Computed values

- inverse Heusler Fe2CoGa: DFT-r2SCAN ⟨q_Bader⟩(Fe) 0.10 e, ⟨q_Bader⟩(Co) -0.28 e, ⟨q_Bader⟩(Ga) 0.08 e
- LaAuGe3 in I4mm, no. 107: DFT-r2SCAN width of the energy range where the principal components of Re ε differ in sign 0.00 eV, interband ε2 averaged over 800–2500 nm 36
- MnNi12Cu3 in P4/mmm: DFT-r2SCAN Drude plasma frequency 4.95 eV, r.m.s. Fermi speed 3.62 ×10⁵ m/s, product of resistivity and mean free path 9.69 ×10⁻¹⁶ Ω m², lowest free-carrier plasma energy 4.75 eV, largest principal value of ωp 5.04 eV, best-axis ρλ 9.10 ×10⁻¹⁶ Ω m²
- Tm3B5O12 in Pmna: DFT-r2SCAN ⟨q_Bader⟩(Tm) 2.25 e, ⟨q_Bader⟩(B) 2.43 e, ⟨q_Bader⟩(O) -1.58 e
- C8H8DyNO9 in P-1, no. 2: r²SCAN+rVV10 shifted to the HSE06 gap (remark: 4f levels left out) optical absorption edge at 1 μm⁻¹ (direct transitions only) 3.94 eV, calculated onset energy in excess of the band gap Eg 0.10 eV, optical absorption edge at 10 μm⁻¹ (direct transitions only) 4.00 eV, direct absorption coefficient at 589 nm 0.00 per μm, ideal solar cell efficiency η (thickness L = 0.5 μm, direct absorption) 0.1 %
- Pr2Ta2O7Cl2 in C2/m, no. 12: DFT-r2SCAN Ta-site Vzz 16.5 ×10²¹ V/m², η of the EFG at Ta 0.23, magnitude of e²qQ/h at the Ta site 1264 MHz, highest-frequency Ta NQR line 269 MHz, Cl-site Vzz 3.31 ×10²¹ V/m², η of the EFG at Cl 0.77
- MgMo2O4 in Fd-3m, no. 227: DFT-HSE06 calculated minimum direct energy gap 2.71 eV
- Ca2Pd6As2P3 in I4/mmm, no. 139: DFT-r2SCAN density of states at the Fermi level 0.40 per eV per atom
- Rb2CaPu3O12 in C2: DFT-r2SCAN V/N 18 A^3/atom
- PtIrTe4 in P2/m, no. 10: r²SCAN+rVV10 ⟨q_Bader⟩(Pt) -0.46 e, ⟨q_Bader⟩(Ir) -0.40 e, ⟨q_Bader⟩(Te) 0.22 e
- C12H8O3 in P-1: r²SCAN+rVV10 first-order pressure coefficient of the electronic gap -104 meV/GPa, calculated change in band gap per unit volumetric strain 1.38 eV, calculated slope of the minimum direct gap vs. ln(V/V0) 1.16 eV, incompressibility K 13.2 GPa
- Na3Pb2NpS6 in C2/m, no. 12: DFT-r2SCAN ΔE_hull 17 meV atom⁻¹, cohesion energy 3.83 eV/atom, ρ 5.21 g cm⁻³, energy of formation including the spin-orbit interaction -1.208 eV/atom
- Ba3Ta2Se8 in P2, no. 3: r²SCAN+rVV10 enthalpy of formation -1.6 eV/atom
- Sr2AgZn3Ge4 in P-4m2, no. 115: DFT-r2SCAN V/N 21 A^3/atom
- La2Pd4ZnSi3 in P-4m2, no. 115: DFT-r2SCAN bare Drude plasma energy 4.06 eV, smallest eigenvalue of the unscreened plasma frequency tensor 3.10 eV, lowest plasmon frequency 13.85 eV, localized surface plasmon resonance quality factor −ε1/ε2 at 633 nm 0.15, opaque-surface solar absorptance α_sol 40 %, light transmittance τv of a 10 nm layer 35 %
- CrPuO4(OH)2 in P-1, no. 2: DFT-r2SCAN electron mass 15° off the c-axis 1.6 m_e, conduction-band effective mass at 15° from the a axis 2.4 m_e, electron effective mass at 4° from the normal to the ac plane 19 m_e